Calculated properties

1. Cr2Se2ClI (space group Pmm2), (001) plane strained biaxially by +3%: HSE12s calculated band gap 1.09 eV
2. Ti3MoAl2 (space group P-3m1): MS-B86bl formation energy -0.38 eV/atom
3. CdGeMg2O4 (space group Pmm2), using the CdSnMg2O4 cell parameters: HSE06 calculated smallest direct gap 2.182 eV, median energy of the optical transitions 6.116 eV
4. Sr2Rh4NiSb3 (space group P-4m2): mBEEF magnetic moment 0.11 μB/atom
5. Ti4Te3SeH4I4 (space group R3m), using the Hf4Te3SeH4I4 cell parameters: LDA calculated smallest direct gap 1.044 eV
6. C4H9PO4S (space group Pc): r2SCAN+rVV10 formation energy -0.50 eV/atom
7. Mn3Co5Ni2 (space group P3m1), using the Mn3Co5Pd2 cell parameters: r²SCAN spin polarisation near the Fermi level -71.69 %
8. Sr2C3 (space group Pnnm): GGA-PBEsol formation energy -0.04 eV/atom
9. Sr2Cu3O5 (space group Immm), [010], [001] shear strain component = +1.5%: r²SCAN mean distance to the nearest neighbour 2.077 Å, shortest distance from O to its first shell of neighbours 1.921 Å, longest distance from O to its first shell of neighbours 2.134 Å
10. L12 TiPt3: rSCAN (remark: doubtful) density of states within about 0.2 eV of the Fermi level 0.394 states/eV per atom, mean Fermi velocity 2.612 10⁵ m/s
11. alpha-Fe, -2.4% uniaxial deformation along [111]: LDA+SOC magnetic moment 2.02 μB/atom [expt.: unstrained Fe (Im-3m): saturation moment per atom 2.22 μB (from saturation magnetisation)]
12. WTeO6 (space group P3): LDA (remark: doubtful: it includes the strain energy of another functional's geometry) formation energy -1.77 eV/atom
13. MgV2P2O10 (space group C2/m), -1% uniaxial strain along [010]: r²SCAN magnetic moment 0.13 μB/atom
14. LiCN (space group Pnma): HSE06 longest distance from Li to its first shell of neighbours 2.150 Å
15. AlPO4 (space group P2_1): SevenNet-0 (machine-learned potential) formation energy -2.70 eV/atom [expt.: AlPO4 (phase not stated): formation enthalpy -1733.8 kJ/mol (single crystal, 298 K)]
16. FePd5Sb (space group P4/mmm): HSE06 magnetic moment 0.00 μB/atom
17. ZrAl5C4 (space group P3m1): SCAN density of states within about 0.2 eV of the Fermi level 0.289 states/eV per atom
18. Hf4GaO8 (space group F-43m): MS1 volume 14.9 Å³/atom
19. Ag2CdSiSeTe3 (space group Aem2), ordered, space group Cm, 42% unlike pairs: PET-OMAD-S (machine-learned potential) shear modulus (Hill average) 14.56 GPa, Young's modulus (Hill average) 39.60 GPa, highest zone-centre vibration of the computed cell 368.5 cm⁻¹, energy relative to the Cm order with 50% unlike pairs 0.780 meV/atom, Poisson's ratio (Hill average) 0.360, longitudinal speed of sound in a polycrystal 3.381 km/s
20. Sc4FePt (space group P4/mmm): GGA-PBEsol volume 19.2 Å³/atom
21. RhPt5Ag4 (space group P4/mmm): HSE06 formation energy 0.01 eV/atom
22. C18H4F4N4S4 (space group P-1), at p = 1 GPa: r2SCAN+D3(BJ) (remark: doubtful) electron effective mass 1.75 m_e
23. Cs2Ag2HfSe4 (space group C222): DD-RSH-CAM calculated smallest direct gap 3.985 eV
24. CuAlS2 (space group Pmn2_1): GGA-PBEsol shear modulus (Hill average) 31.41 GPa, Young's modulus (Hill average) 83.63 GPa, Poisson's ratio (Hill average) 0.331, longitudinal speed of sound in a polycrystal 5.941 km/s, transverse speed of sound in a polycrystal 2.983 km/s